Simulation summary

| formula | system | theory | remark | in-plane surface stress τ in the direction of the 5.06 Å cell vector (positive in tension) [N/m] | surface stress σs perpendicular to the 5.06 Å cell vector (negative if compressive) [N/m] | magnitude of the surface shear stress along the 5.06 Å cell edge [N/m] |
|---|---|---|---|---|---|---|
| free-standing (100) slab of polar orthorhombic (Pca21) ZrO2 with 6 cation layers | polar axis along c, 2 O replaced by NH on each surface per 26 Å² cell | r2SCAN+rVV10 | not checked against measurements | -2.32 | -2.27 | 3.52 |
| a free-standing (210) film of 7 cation layers cut from antipolar orthorhombic (Pbca) Hf0.5Zr0.5O2 | indexed on a 10.0 × 5.2 × 5.1 Å cell, Hf and Zr in alternate planes, bare | r2SCAN+rVV10 | not checked against measurements | -1.92 | 3.54 | 0.00 |